Calculated properties

HSE06 on r2SCAN+rVV10 geometries run on slab model of the tetragonal HfO2 (110) surface (P42/nmc, free-standing, 4 cation layers), orientation given for a 3.6 × 3.6 × 5.2 Å bulk cell, each surface carrying 2 adsorbed H2O per 26 Å² (remark: the same calculation in r2SCAN+rVV10 missed its lab check) finished: specific surface energy (mean of both faces, relative to the crystal and free H2O at 0 K) = -0.14 J/m²
r2SCAN+rVV10 run on freestanding (100)-oriented antipolar Pbca ZrO2 thin film with a thickness of 6 cation layers, indexed using lattice parameters 10.1, 5.3 and 5.1 Å, applied biaxial strain of -1.5%, nothing adsorbed (remark: not checked against measurements) finished: specific surface energy (mean of both faces, relative to the equally strained crystal) = 2.20 J/m², E_rel (ref. bulk m-phase, P21/c, at zero strain) = 634.7 meV per cation, parent-crystal energy at the film's strain, referenced to the bulk monoclinic P21/c phase at zero strain = 41.2 meV per cation, absolute electrostatic potential energy difference between the vacuum regions on either side of the slab = 0.00 eV
LDA on r2SCAN+rVV10 geometries run on freestanding (111)-oriented Hf0.5Zr0.5O2 thin film 3 cation layers thick, cut from the ferroelectric orthorhombic Pca2_1 phase, P ∥ c, alt. Hf/Zr planes, 1×2 cell, 1 O²⁻ per 91 Å² relocated from (−) face to (+) face (remark: not checked against measurements) finished: specific surface energy (mean of both faces) = 1.51 J/m², energy with respect to the bulk monoclinic (P21/c) phase = 756.0 meV per cation, relative energy of the parent bulk polymorph, referenced to bulk monoclinic P21/c = 43.3 meV per cation, surface charge-pair formation energy E_f with respect to the clean film (per pair, negative when favoured) = -0.082 eV, vacuum-level shift on going from the negatively to the positively polarised face = 0.14 eV
r2SCAN+rVV10 run on a free-standing (111) film of 3 cation layers cut from brookite (Pbca) TiO2, indexed on a 9.2 × 5.4 × 5.1 Å cell, bare (remark: not checked against measurements) finished: specific surface energy (mean of both faces) = 1.20 J/m², absolute electrostatic potential energy difference between the vacuum regions on either side of the slab = 0.00 eV
r2SCAN on r2SCAN+rVV10 geometries run on isolated AlN(11-20) slab of 5 cation planes built from the P6_3mc wurtzite phase, zero adsorbate coverage (remark: not checked against measurements) finished: specific surface energy (mean of both faces) = 2.55 J/m², energy difference ΔE relative to the bulk P63mc wurtzite polymorph = 849.5 meV per cation, absolute electrostatic potential energy difference between the vacuum regions on either side of the slab = 0.00 eV
r2SCAN+rVV10//rev-vdW-DF2 run on Pd2Si (dipalladium silicide) in P-62m, #189, (20-21) facet, outer planes as cut: Pd/Si/Pd/Pd2Si at depths of 0.0/0.1/0.4/0.5 Å (remark: not checked against measurements) finished: specific surface energy (at mid-range chemical potentials) = 1.80 J/m²
RPBE//rev-vdW-DF2 run on PtSi (platinum monosilicide) in Pnma, #62, (011) facet, outer planes as cut: Pt2/Si2/Si2/Pt2 at depths of 0.0/0.9/1.9/2.7 Å, axes: 5.7 × 3.6 × 6.0 Å (remark: not checked against measurements) finished: specific surface energy = 1.46 J/m²
one-shot HSE06 on r2SCAN+rVV10 orbitals and geometries run on isolated MgO(210) slab of 14 cation planes built from the B1 (Fm-3m) phase, zero adsorbate coverage (remark: not checked against measurements) finished: specific surface energy (mean of both faces) = 1.74 J/m², energy relative to the bulk rock salt (Fm-3m) phase = 303.9 meV per cation
r2SCAN on r2SCAN+rVV10 geometries run on (100) slab in vacuum with 10 cation layers cleaved from bulk α-PbO2-type SnO2 (space group Pbcn), indexing cell: 4.7 × 5.7 × 5.2 Å, adsorbates: none (remark: not checked against measurements) finished: specific surface energy (mean of both faces) = 1.91 J/m², energy relative to bulk rutile (P42/mnm) = 408.4 meV per cation, bulk transformation energy from rutile (P42/mnm) to the polymorph from which the slab was cut = 50.4 meV per cation, absolute electrostatic potential energy difference between the vacuum regions on either side of the slab = 0.00 eV
r2SCAN on r2SCAN+rVV10 geometries run on free-standing (10-10)-cut membrane of corundum-structured Al2O3 (R-3c) comprising 12 cationic layers, Miller indices based on a 4.8 × 4.8 × 13.0 Å unit cell, relaxed in-plane lattice constants, areas taken before relaxation, unpassivated (remark: not checked against measurements) finished: specific surface energy (mean of both faces) = 2.37 J/m², energy relative to the bulk α (corundum, R-3c) phase = 380.0 meV per cation, absolute electrostatic potential energy difference between the vacuum regions on either side of the slab = 0.00 eV